DFT results

Formula; System; Method; Remark; Shortest distance from the molecule's Hf to the surface's W [Å]; Shortest distance from the molecule's C to the surface's W [Å]; Elongation of the molecule's most stretched Hf-C bond on adsorption [%]; Net Bader charge of the adsorbed molecule [e]
bare W(110); bis(cyclopentadienyl)dimethylhafnium adsorbed, 1.13 nm² cell; r2SCAN+rVV10; the adsorbed molecule has a nearly broken bond; 2.83; 2.25; 99; -1.63